Formula  Space group  System  Functional  Remark  Result  experiment
trigonal AlCu2Ag  P-3m1, #164  -  PET-MAD-S 1.6 (machine-learned potential)  -  elastic stiffness coefficient c44 44.51 GPa; Voigt-Reuss-Hill Poisson ratio ν_VRH 0.314; longitudinal wave velocity of the polycrystalline aggregate 4.768 km s⁻¹; shear sound speed (polycrystalline) 2.484 km s⁻¹; θD from elastic constants 343.7 K  -
rock-salt CaS  Fm-3m, #225  biaxial ε∥ = -1.6%, (111) plane  DFT (PBEsol)  -  lowest optical-branch frequency at the BZ center (negative for an imaginary mode) 239.3 cm-1; average lattice thermal conductivity at 300 K 31.79 W m⁻¹ K⁻¹; lattice thermal conductivity perpendicular to the c axis at 300 K 31.65 W m⁻¹ K⁻¹; c-axis lattice thermal conductivity at 300 K 32.07 W m⁻¹ K⁻¹; average κL at 300 K (isotopically pure) 34.24 W m⁻¹ K⁻¹  -
rutile SnO2  -  1.5 GPa  vdW-DF-cx  -  reciprocal of the direction-averaged inverse hole effective mass 1.455 m0  -
rock-salt NaCl  -  -  DFT (PBEsol)  -  elastic stiffness coefficient c44 11.94 GPa; Voigt-Reuss-Hill Poisson ratio ν_VRH 0.254; longitudinal wave velocity of the polycrystalline aggregate 4.585 km s⁻¹; shear sound speed (polycrystalline) 2.633 km s⁻¹; θD from elastic constants 310.8 K  C44 = 12.6 GPa (rock-salt, single crystal, 293 K), Poisson's ratio = 0.25 (298 K), longitudinal speed of sound = 4.539 km/s (rock salt, 295 K, Hill average of measured single-crystal constants, ultrasonic pulse), transverse speed of sound = 2.591 km/s (NaCl structure, polycrystal, derived from elastic constants and density, VRH average), Debye temperature = 320 K (from elastic constants)
B20 AlPt  P2_13, #198  2.5 GPa  PET-OMAD-S (machine-learned potential)  without LO-TO splitting  ω_max(Γ) 344 cm-1  -
tetragonal ordered PbSe0.5S0.5  P4/mmm, #123  -  DFT (PBEsol)  -  average volume per atom 27.2 A^3/atom  -
gamma-VH2  Fm-3m  -  PW91  -  density of states within about 0.2 eV of the Fermi energy 0.463 states/eV per atom; ⟨vF⟩ 3.489 10⁵ m/s  -
β′-AgMg  -  biaxial ε∥ = +2.4%, (110) plane  DFT (PBEsol)  -  λe-ph 0.262; electronic MFP λe (T = 300 K) 22.61 nm  -
tetragonal Ti3Ru2  I4/mmm, #139  -  DFT (PBEsol)  -  ρ0λ within the basal plane 10.16 10⁻¹⁶ Ω m²; (ρλ)_c 69.98 10⁻¹⁶ Ω m²; Voigt-Reuss-Hill Poisson ratio ν_VRH 0.280; longitudinal wave velocity of the polycrystalline aggregate 6.532 km s⁻¹; shear sound speed (polycrystalline) 3.609 km s⁻¹; θD from elastic constants 491.2 K  -
HfRuPdSi2  I-4m2  -  DFT (PBEsol)  without LO-TO splitting  ω_max(Γ) 558 cm-1  -
SnSiO4  I-4  -  mBJ  doubtful  reciprocal of the direction-averaged inverse hole effective mass 7.001 m0  -
cubic Pd2Si  Fm-3m, #225  -  DFT (r2SCAN)  doubtful: it includes the strain energy of another functional's geometry  ΔEf -0.62 eV per atom  Pd2Si (P-62m): formation enthalpy = -240 kJ/mol (298 K)